Computed values

[r2SCAN+rVV10 shifted to the HSE06 gap] SnGeS₂ (Pm): refractive index n at 3° from [100] (λ = 589 nm) = 3.76, refractive index approximately perpendicular to (001) at a wavelength of 589 nm = 4.22, RI at 589 nm (along b) = 4.85
[r2SCAN] SrNi6Ge4 (P-6m2): Ni–Ge nearest-neighbor distance = 2.39 angstrom, Sr–Ge nearest-neighbor distance = 3.00 angstrom
[r2SCAN] Pd6InTe2 (P-62m): Im ε_inter at ħω = 0.5 eV = 56, Im ε_inter at ħω = 0.75 eV = 40, Im ε_inter at ħω = 1 eV = 24, Im ε_inter at ħω = 1.25 eV = 20, Im ε_inter at ħω = 1.5 eV = 28, Im ε_inter at ħω = 2 eV = 21
[r2SCAN+rVV10] La₆As₂PTe₃ (C2/m): real part of the dielectric function at 633 nm = 6.9, dielectric loss factor ε″ at 633 nm wavelength = 1.5
[r2SCAN+rVV10] ThBa₂Li₂S₅ (C2/m): energy separation between the two highest valence bands = 0.06 eV
[r2SCAN] GeIrTe (P2₁/c): Ge–Ir nearest-neighbor distance = 2.44 angstrom, Ir–Te nearest-neighbor distance = 2.68 angstrom
[r2SCAN+rVV10] CrTl₄Se₄ (C2/m): Cr–Se nearest-neighbor distance = 2.53 angstrom, Tl–Se nearest-neighbor distance = 2.86 angstrom
[r2SCAN] GaZnIr₂Sr₂ (Ibam): σ_abs/V for a small spherical nanoparticle in water at λ = 400–700 nm = 15 μm²/μm³, σ_abs/V for a small spherical nanoparticle in water at λ = 700–1350 nm = 5.3 μm²/μm³
[r2SCAN] ZnMg₃La (P2₁/m): reflectance at a wavelength of 450 nm = 65 %, reflectance at a wavelength of 550 nm = 68 %, reflectance at a wavelength of 633 nm = 68 %, reflectance at a wavelength of 650 nm = 68 %
[r2SCAN] Zn₂Cu₅Ti (I4/mmm): real part of the dielectric function at 633 nm = 3.1, dielectric loss factor ε″ at 633 nm wavelength = 23
[r2SCAN] Pt9Zn2Sn (P4/mmm): G = 73.6 GPa, Young's modulus E = 200 GPa, Poisson's ratio σ = 0.36, mass density = 18.2 g/cm^3, bulk modulus = 230 GPa, universal elastic anisotropy (A_U) = 0.40
[r2SCAN+rVV10 shifted to the HSE06 gap] C10H8Dy2N4O14S (C2/c): refractive index n at 35° from [100] (λ = 589 nm) = 1.57, RI at 589 nm (along b) = 1.82, refractive index at 589 nm at 16° to the c axis = 1.86
[r2SCAN] AgPd(SO4)2 (P-1): effective mass m_n* for electrons 5° away from [110] = 6.3 m_e, effective mass m_n* for electrons 19° away from [101̄] = 14 m_e, effective mass m_n* for electrons 30° away from [11̄1] = 31 m_e
[r2SCAN] Ag₃Zr (Pmmn): reflectance at a wavelength of 450 nm = 45 %, reflectance at a wavelength of 550 nm = 53 %, reflectance at a wavelength of 633 nm = 55 %, reflectance at a wavelength of 650 nm = 55 %
[HSE06] BiBa₄Se₂ (I4₁/amd): computed VBM–CBM gap = 0.0 eV
[r2SCAN] AuRhZr (I4mm): reflectance at a wavelength of 450 nm = 47 %, reflectance at a wavelength of 550 nm = 43 %, reflectance at a wavelength of 633 nm = 40 %, reflectance at a wavelength of 650 nm = 39 %